Tricarbonyl(trimethylenemethane)ruthenium adsorbed on a full inhibitor layer of trichloro(propyl)silane (bound by Si(nPr)Cl3 → SiC3H7Cl2* + Cl*; 1.7 per nm²), less one molecule per cell, on bare (100) face of TiN (cell footprint 1.78 nm²) was studied in optB88-vdW//r2SCAN+rVV10 (remark: not checked against measurements; its electronic state is in doubt), where its adsorption energy for molecular (undissociated) adsorption, negative if favourable equals -1.31 eV.
Within ωB97M-V//r2SCAN+rVV10, H2 adsorbed on methylated amorphous SiO2 (a model of SiOCH), with 2.8 Si-CH3 and 1.4 OH per nm², carrying the product of O-H* + Mo(NtBu)2(NMe2)2 → O-Mo(NtBu)2(NMe2)* + HNMe2 (cell footprint 1.45 nm²) (remark: not checked against measurements; one patch of a glass that a learned potential made; the reference surface relaxed to a lower form; the slab may have a lower form) is found to have an adsorption energy for molecular (undissociated) adsorption, negative if favourable of -0.09 eV.
Bis(2,4-dimethylpentadienyl)ruthenium adsorbed on amorphous TiO2 surface bearing 4.1 OH groups per nm² (cell footprint 1.46 nm²) was studied in rev-vdW-DF2//r2SCAN+rVV10 (remark: not checked against measurements; one patch of a glass that a learned potential made), where its adsorption energy for molecular (undissociated) adsorption, negative if favourable equals -1.10 eV.
Within optB88-vdW//r2SCAN+rVV10, tetrakis(dimethylamido)hafnium adsorbed on a full inhibitor layer of acetylacetone (enol) (bound by Hacac → C5H7O2* + ½ H2; 2.7 per nm²) on clean (110) facet of W (cell footprint 1.48 nm²) (remark: not checked against measurements) is found to have an adsorption energy for molecular (undissociated) adsorption, negative if favourable of -0.93 eV.
Within r2SCAN+rVV10, bis(tert-butylimido)bis(dimethylamido)molybdenum adsorbed on clean (111) facet of Cu (cell footprint 1.48 nm²) is found to have an adsorption energy for molecular (undissociated) adsorption, negative if favourable of -1.97 eV.
Within rev-vdW-DF2//r2SCAN+rVV10, HfCl4 adsorbed on a full inhibitor layer of (dimethylamino)trimethylsilane (bound by SiMe3(NMe2) → SiC5H14N* + ½ H2; 1.9 per nm²) on bare Ru(0001) (1.57 nm² cell) (remark: not checked against measurements; it binds more strongly between the inhibitors) is found to have an adsorption energy for molecular (undissociated) adsorption, negative if favourable of -0.35 eV.
Within RPBE//r2SCAN+rVV10, tetrakis(dimethylamido)titanium adsorbed on clean (110) facet of Mo (cell footprint 1.12 nm²) (remark: not checked against measurements) is found to have an adsorption energy for molecular (undissociated) adsorption, negative if favourable of 0.04 eV.
Phenol adsorbed on NH2/NH-terminated amorphous Si3N4 (4.3 NH2/nm², 4.3 NH/nm²) (cell footprint 1.16 nm²) was studied in ωB97M-V//r2SCAN+rVV10 (remark: not checked against measurements; one patch of a glass that a learned potential made; the slab has a lower form), where its adsorption energy for molecular (undissociated) adsorption, negative if favourable equals -1.09 eV.
Bis(ethylcyclopentadienyl)ruthenium adsorbed on a full inhibitor layer of butylphosphonic acid (bound by BuPO3H2 + OH* → PC4H10O3* + H2O; 1.4 per nm²), less one molecule per cell, on W native oxide, modeled as a-WO3 with 4.1 OH/nm² (cell footprint 1.46 nm²) was studied in rev-vdW-DF2//r2SCAN+rVV10 (remark: not checked against measurements; one patch of a glass that a learned potential made), where its adsorption energy for molecular (undissociated) adsorption, negative if favourable equals -1.19 eV.
Pinacolborane adsorbed on amorphous HfO2 surface bearing 6.7 OH groups per nm² (cell footprint 1.19 nm²) was studied in rev-vdW-DF2//r2SCAN+rVV10 (remark: not checked against measurements; includes a surface proton's move; one patch of a glass that a learned potential made), where its adsorption energy for molecular (undissociated) adsorption, negative if favourable equals -1.28 eV.
MoO2Cl2 adsorbed on a full inhibitor layer of trichloro(propyl)silane (bound by Si(nPr)Cl3 + H* → SiC3H7Cl2* + HCl; 2.7 per nm²), less one molecule per cell, on amorphous Al2O3 surface bearing 7.2 OH groups per nm² (cell footprint 1.11 nm²) was studied in HSE06-D3(BJ)//r2SCAN+rVV10 (remark: not checked against measurements; one patch of a glass that a learned potential made; the slab has a lower form), where its adsorption energy for molecular (undissociated) adsorption, negative if favourable equals -1.28 eV.
SnCl4 adsorbed on Si(100)-(2×1) with two H per dimer, one on each dimer atom (cell footprint 1.18 nm²) was studied in HSE06-D3(BJ)//r2SCAN+rVV10 (remark: not checked against measurements), where its adsorption energy for molecular (undissociated) adsorption, negative if favourable equals -0.57 eV.
Tetrakis(dimethylamido)zirconium adsorbed on a full inhibitor layer of acetic acid (bound by AcOH + OH* → C2H3O2* + H2O; 4.5 per nm²), less one molecule per cell, on m-ZrO2(-111) hydroxylated with 4.5 bridging OH nm⁻² (cell footprint 1.33 nm²) was studied in rev-vdW-DF2//r2SCAN+rVV10 (remark: not checked against measurements), where its adsorption energy for molecular (undissociated) adsorption, negative if favourable equals -0.83 eV.